Q: What does r2SCAN give for the (11-25)[1-100] symmetrical tilt boundary in hexagonal close-packed zirconium (remark: may depend on the cell's size)?
A: The shortest Zr-Zr distance is 2.78 Å.